Task: estimate the DFT-PBEsol result for SrPbTi2O6 in I-42m, #121.
Answer: lattice parameter along the a axis 5.519 Å, lattice parameter c 7.849 Å, mass density 6.760 g cm⁻³, mean nearest-neighbour (NN) spacing 2.097 Å, shortest bond length from O to its first coordination sphere 1.959 Å and maximum first-shell O–neighbour separation r_max 1.962 Å

Task: estimate the DFT-PBEsol result for WMo2N3 in P-3m1 (-1.6% biaxial strain in the (0001) plane).
Answer: lattice parameter along the a axis 2.787 Å, lattice parameter c 17.21 Å, mass density 11.98 g cm⁻³, mean nearest-neighbour (NN) spacing 2.151 Å, shortest bond length from Mo to its first coordination sphere 2.144 Å and maximum first-shell Mo–neighbour separation r_max 2.167 Å